Calculated properties

With HSE06, we obtain for SnPtS2Te2 [Imm2] (-1% uniaxial strain along [010]) (remark: doubtful) a theoretical Eg (direct) of 0.285 eV.